O2 on the TiN(111) surface with a full monolayer of O substituting for the next N layer, coverage 1.08 per nm², reacted: split into 2 × O (on Ti), 1 O-O bond opened | RPBE (remark: not checked against measurements; an idealized termination; other products may be lower) | reactive adsorption energy from the gas (negative if exothermic) -4.29 eV
tricarbonyl(2,3-dimethylbutadiene)ruthenium adsorbed on Ru(0001), with a quarter layer of O in hcp hollows (2×2), coverage 0.99 per nm², reacted: split into RuC8H10O2 (on Ru) and CO (on Ru), 1 Ru-C bond opened | r2SCAN+rVV10 (remark: not checked against measurements; other products may be lower) | reactive adsorption energy from the gas (negative if exothermic) -3.83 eV
adsorbed H2Se on clean Pnma NiSi(010), with b the shortest cell edge, coverage 0.89 per nm², reacted: split into Se (on Ni and Si) and 2 × H (on Si), 2 Se-H bonds opened | vdW-DF2 (remark: not checked against measurements; the thin slab distorts; the surface is metastable, as it has a lower form; other products may be lower) | reactive adsorption energy from the gas (negative if exothermic) -2.17 eV
SiMe3Cl adsorbed on bare rutile SnO2(110), coverage 0.78 per nm², reacted: split into SiC3H9 (on O) and Cl (on Sn), 1 Si-Cl bond opened | HSE06-D3//r2SCAN+rVV10 (remark: not checked against measurements; depends on the slab's thickness; other products may be lower) | reactive adsorption energy from the gas (negative if exothermic) -2.83 eV
adsorption structure of ClF3 on dehydrated a-SiO2 bearing 1.4 free OH nm⁻² and strained, surface-exposed silicon atoms, coverage 0.69 per nm², reacted: split into OFCl (with O from the surface, unbound) and 2 × F (on Si), 2 Cl-F bonds opened | rev-vdW-DF2//r2SCAN+rVV10 (remark: the same calculation in r2SCAN+rVV10 missed its lab check; one small patch, and a learned potential made the glass; the surface is metastable, as it has a lower form; other products may be lower) | reactive adsorption energy from the gas (negative if exothermic) -4.18 eV
adsorbed AsH3 on clean RuAl(110), coverage 1.00 per nm², reacted: split into AsH (on Al and Ru) and 2 × H (on Ru), 2 As-H bonds opened | RPBE (remark: the same calculation in r2SCAN+rVV10 missed its lab check; other products may be lower) | reactive adsorption energy from the gas (negative if exothermic) -2.60 eV
CF2(ads) on clean Ti(0001), coverage 0.84 per nm², reacted: split into C (on Ti) and 2 × F (on Ti), 2 C-F bonds opened | rev-vdW-DF2 (remark: the same calculation in r2SCAN+rVV10 missed its lab check; the program warned about an electronic state; other products may be lower) | reactive adsorption energy from the gas (negative if exothermic) -9.55 eV
CO adsorbed on the amorphous InGaZnO4 surface carrying 6.9 OH per square nanometre, coverage 0.86 per nm², reacted: CHO2 (with OH from the surface, on In and Zn) | r2SCAN+rVV10 (remark: not checked against measurements; one small patch, and a learned potential made the glass; the surface is metastable, as it has a lower form; other products may be lower) | reactive adsorption energy from the gas (negative if exothermic) -0.54 eV
Ge(100)-(2×1) with one OH and one H on each dimer (OH all on the same side of the row) and adsorbed BCl3, coverage 0.78 per nm², reacted: split into BOHCl2 (with OH from the surface, unbound) and Cl (on Ge), 1 B-Cl bond opened | rev-vdW-DF2//r2SCAN+rVV10 (remark: not checked against measurements; other products may be lower) | reactive adsorption energy from the gas (negative if exothermic) -1.78 eV
TiCl4 on bare CoSi2(111) terminated by a Si-Co-Si trilayer, coverage 0.91 per nm², reacted: split into TiCl3 (on Co and Si) and Cl (on Co and Si), 1 Ti-Cl bond opened | rev-vdW-DF2 (remark: not checked against measurements; other products may be lower) | reactive adsorption energy from the gas (negative if exothermic) -1.14 eV
hydroxylated monoclinic HfO2(-111) (2.3 terminal OH and 2.3 bridging OH per nm²) with adsorbed SF4, coverage 0.76 per nm², reacted: split into SF3 (on O) and F (on Hf), 1 S-F bond opened | HSE06-D3//r2SCAN+rVV10 (remark: not checked against measurements; other products may be lower) | reactive adsorption energy from the gas (negative if exothermic) -1.54 eV
atomic F adsorbed on θ-TaN(0001), with a full layer of NH in the places of the next N, coverage 1.12 per nm², reacted: HF (with H from the surface, unbound) | vdW-DF2 (remark: not checked against measurements; an idealized termination; other products may be lower) | reactive adsorption energy from the gas (negative if exothermic) -3.40 eV